Simulation summary

Pd₇Ni₅ intermetallic, (100)-cut slab, around 11 angstroms thick, outermost nickel swapped out for copper / HSE06 (remark: doubtful) / work function: 4.70 eV
PdPb2 [I4/mcm], (100) surface, 6.9 Å film / r²SCAN (remark: doubtful) / work function: 3.62 eV
(001) K2NiF4-type K₂CoF₄ surface, 6.5 Å slab / MS-B86bl / work function: 2.33 eV
(100) Hf₂Zr₂CN surface [#65], 7.5 Å slab / PBEsol / work function: 3.47 eV
Ca₂ZnGa₆ intermetallic [#12], (110) surface, 20.1 Å slab / WC / work function: 2.94 eV
zirconium iridium platinum silicide (Zr₂IrPtSi₂) [#31], (010) surface, 13.1 Å slab / r²SCAN / work function: 4.88 eV
FeNi₅ intermetallic [#65], (010) surface, 15.6 Å slab / LDA / work function: 4.66 eV
Ir₃CuAl₄ intermetallic [#123], (110) surface, 10.5 Å slab / PBEsol / work function: 5.02 eV
MoCo₂Al intermetallic [#123], (110) surface, 7.6 Å slab / r²SCAN / work function: 4.68 eV
(110) ordered Ga₀.₇Al₀.₃ surface [#12], 15.3 Å slab / r²SCAN / work function: 4.35 eV
(100) Y₆SiTe₃S₂ surface [#12], 10.0 Å slab / r²SCAN / work function: 2.86 eV
ordered Zr₀.₇₅Ti₀.₂₅S₂, arsenic-on-sulfur substitution (AsS) (next to 1 Ti and 2 Zr) in a sheet, 1 out of 24 / r²SCAN / work function: 6.49 eV